{"compound": "α-cristobalite SiO2(101) with 4.9 single silanols per nm²", "system": "band of the Si-O stretch of OH bonded to Si (mixed with the bend of OH bonded to Si; the lower in wavenumber of 2 such; one mode per cell) at the reacting site before the step O-HfCl2(OH)* + H2O → O-HfCl(OH)2* + HCl (earlier: HfCl4 binds at O-H and loses Cl as HCl, then H2O replaces the grafted group's Cl with OH, releasing HCl), 1.6 nm² cell", "method": "r2SCAN+rVV10", "remark": "not checked against measurements", "IR intensity per cell with the field normal to the surface [km/mol]": 48}
{"compound": "Si(110) surface with all other sites capped by H", "system": "band of the Si-H stretch of SiH bonded to three Si (2 modes per cell) at the reacting site after the step Ga(CH3)3(g) → Ga(CH3)2* + CH3* (at two bonded surface atoms (bare Si and bare Si)), 1.3 nm² supercell", "method": "DFT (PBEsol)", "remark": "not checked against measurements; the product may have lower forms; rough, from few k-points", "IR intensity per cell summed over both in-plane directions [km/mol]": 260}